InIr<sub>4</sub>Sc<sub>5</sub> (space group #123), (110) surface, 6.6-Å-thick slab by vdW-DF2 -> WF 4.2 eV